r2SCAN meta-GGA run on diffusion of the W vacancy along the (211) twin boundary in C11b WSi2 (remark: not checked against measurements; may depend on the cell's width) finished: segregation energy from the same defect in bulk WSi2 (negative if bound) = -0.48 eV